Calculated properties

We ran HSE06 on Na4SiO4 in P-1 and found that its computed energy gap is 5.04 eV.